With BEEF-vdW, we obtain for As4Au2Ba3Zn2 (P-3m1, #164) ([1-100] axis strained uniaxially by +3%) a strain energy Es of 5.030 meV atom⁻¹ and an applied uniaxial stress (σ > 0 for tension) of 2.011 GPa.

With PBEsol, we obtain for ordered Sc0.25In0.5Al0.25N (Cmmm, #65) (uniaxially strained by -3% along [001], zero transverse strain) a strain energy Es of 13.14 meV atom⁻¹ and an applied uniaxial stress (σ > 0 for tension) of -12.77 GPa.

Calculations on ordered Sn0.125Ge0.125Si0.75 (Pm, #6) ([100]–[001] shear strain: +1.5%) with GFN1-xTB (tight binding) yield a strain energy Es of 0.468 meV atom⁻¹ and a shear stress of 0.435 GPa.

With r2SCAN, we obtain for TeO3 (R-3c) (+2.4% biaxial strain in the (0001) plane) a strain energy Es of 5.452 meV atom⁻¹ and an average in-plane stress (tensile positive) of 3.482 GPa.

With PET-OMat-S (machine-learned potential), we obtain for Bi2O2Se (I4/mmm, #139) ([100]–[001] shear strain: +3.6%) a strain energy Es of 0.712 meV atom⁻¹ and a shear stress of 0.354 GPa.

With LDA, we obtain for Br3ClCs2Hg (Immm, #71) (ε_biax = +1% in the (100) plane) a strain energy Es of 0.940 meV atom⁻¹ and an average in-plane stress (tensile positive) of 0.420 GPa.

Calculations on SrPdH6 (R-3m) (-0.75% uniaxial strain along [0001]) with MACE-MPA-0 (machine-learned potential) yield a strain energy Es of 0.075 meV atom⁻¹ and an applied uniaxial stress (σ > 0 for tension) of -0.308 GPa.

Calculations on CdIn2O6Zn2 (R3m, #160) (ε_biax = +1.5% in the (11-20) plane) with SevenNet-0 (machine-learned potential) yield a strain energy Es of 3.067 meV atom⁻¹ and an average in-plane stress (tensile positive) of 2.341 GPa.

With PBEsol, we obtain for Bi5O12SbW (P1, #1) (ε_biax = +4.5% in the (010) plane) a strain energy Es of 21.25 meV atom⁻¹ and an average in-plane stress (tensile positive) of 4.351 GPa.

With r2SCAN, we obtain for CdNa2S4Sn (I-4, #82) ([110]–[001] shear strain: +3.38%) a strain energy Es of 1.597 meV atom⁻¹ and a shear stress of 0.568 GPa.

Calculations on ordered Mg0.5Cd0.5Te (R3m, #160) ([0001] axis strained uniaxially by -1%) with PBEsol yield a strain energy Es of 0.495 meV atom⁻¹ and an applied uniaxial stress (σ > 0 for tension) of -0.448 GPa.

Calculations on Ca2IN (P6_3/mmc, #194) (ε_biax = +1% in the (10-10) plane) with r2SCAN+D3(BJ)-ATM yield a strain energy Es of 1.660 meV atom⁻¹ and an average in-plane stress (tensile positive) of 1.165 GPa.

Calculations on fergusonite LaNbO4 (C2/c, #15) (ε_biax = +1.2% in the (001) plane) with PET-OMAD-S (machine-learned potential) yield a strain energy Es of 1.723 meV atom⁻¹ and an average in-plane stress (tensile positive) of 1.569 GPa.

Calculations on Al2NP (P3m1, #156) (ε_biax = -0.5% in the (0001) plane) with PET-OMAD-S (machine-learned potential) yield a strain energy Es of 0.460 meV atom⁻¹ and an average in-plane stress (tensile positive) of -0.989 GPa.

Calculations on ordered BaTeSe0.5S0.5 (P1, #1) (ε_biax = -1.2% in the (001) plane) with r2SCAN yield a strain energy Es of 1.602 meV atom⁻¹ and an average in-plane stress (tensile positive) of -0.598 GPa.

Calculations on α-cristobalite O2Si ([001] axis strained uniaxially by +1%) with non-SCC DFTB (tight binding) yield a strain energy Es of 0.157 meV atom⁻¹ and an applied uniaxial stress (σ > 0 for tension) of 0.376 GPa.

Calculations on CdCu2S4Si (Pmn2_1, #31) ([010] axis strained uniaxially by +1.5%) with r2SCAN yield a strain energy Es of 1.065 meV atom⁻¹ and an applied uniaxial stress (σ > 0 for tension) of 1.195 GPa.

Calculations on YCuMnGe2 (I-4m2) (+0.75% uniaxial strain along [110]) with MACE-MPA-0 (machine-learned potential) yield a strain energy Es of 0.386 meV atom⁻¹ and an applied uniaxial stress (σ > 0 for tension) of 0.937 GPa.

With rigid-ion Morse (force field), we obtain for rock-salt OZn (ε_biax = -0.75% in the (110) plane) a strain energy Es of 1.256 meV atom⁻¹ and an average in-plane stress (tensile positive) of -2.997 GPa.

Calculations on tetragonal zircon BiO4V (I4_1/amd, #141) ([001] axis strained uniaxially by +4.5%) with r2SCAN yield a strain energy Es of 16.91 meV atom⁻¹ and an applied uniaxial stress (σ > 0 for tension) of 8.012 GPa.

Calculations on ordered Hg0.2Cd0.8Se0.2Te0.8 (R3m, #160) (ε_biax = -0.75% in the (0001) plane) with SevenNet-l3i5 (machine-learned potential) yield a strain energy Es of 0.814 meV atom⁻¹ and an average in-plane stress (tensile positive) of -0.499 GPa.

Calculations on Mg2Zn3O5 (I4/mmm) (+3% biaxial strain in the (001) plane, other dimensions held) with PBEsol yield a strain energy Es of 18.39 meV atom⁻¹ and an average in-plane stress (tensile positive) of 9.735 GPa.

With PBEsol, we obtain for sphalerite-type CdTe ([001] axis strained uniaxially by +2%) a strain energy Es of 0.955 meV atom⁻¹ and an applied uniaxial stress (σ > 0 for tension) of 0.505 GPa.

Calculations on BaS3 (P-42_1m, #113) (ε_biax = +1.5% in the (001) plane) with MACE-MPA-0+D3(BJ) (machine-learned potential) yield a strain energy Es of 2.735 meV atom⁻¹ and an average in-plane stress (tensile positive) of 1.143 GPa.

With PET-MAD-S 1.6+D3(BJ) (machine-learned potential), we obtain for ordered Mg0.5Zn0.5PbBr4 (C2/m, #12) (uniaxially strained by -4.5% along [010], zero transverse strain) a strain energy Es of 10.09 meV atom⁻¹ and an applied uniaxial stress (σ > 0 for tension) of -2.468 GPa.

With r2SCAN+rVV10, we obtain for AlFe4Si2V (R-3m, #166) (ε_biax = -1.5% in the (10-10) plane) a strain energy Es of 8.736 meV atom⁻¹ and an average in-plane stress (tensile positive) of -9.051 GPa.

With PBEsol, we obtain for ordered Sc0.5In0.25Al0.25N (P2/m, #10) ([100] axis strained uniaxially by +3.6%) a strain energy Es of 12.91 meV atom⁻¹ and an applied uniaxial stress (σ > 0 for tension) of 10.15 GPa.

Calculations on CaSn2 (P-3m1, #164) ([11-20] axis strained uniaxially by +1.5%) with r2SCAN yield a strain energy Es of 0.621 meV atom⁻¹ and an applied uniaxial stress (σ > 0 for tension) of 0.653 GPa.

With PBEsol, we obtain for CdMg2O6Zn3 (P3m1, #156) (ε_biax = +0.8% in the (10-10) plane) a strain energy Es of 1.154 meV atom⁻¹ and an average in-plane stress (tensile positive) of 2.256 GPa.

With MACE-MPA-0 (machine-learned potential), we obtain for ordered ZnS0.5Se0.5 (I-42d, #122) (ε_biax = -0.5% in the (110) plane) a strain energy Es of 0.414 meV atom⁻¹ and an average in-plane stress (tensile positive) of -0.607 GPa.

Calculations on WO3 (Pm-3m) (+4.5% shear strain between [001] and [110]) with CHGNet 0.3.0 (machine-learned potential) yield a strain energy Es of 4.397 meV atom⁻¹ and a shear stress of 2.131 GPa.

Calculations on ordered Cd0.5Zn0.5S (R3m, #160) ([0001] axis strained uniaxially by -1.6%) with AM05 yield a strain energy Es of 1.617 meV atom⁻¹ and an applied uniaxial stress (σ > 0 for tension) of -1.507 GPa.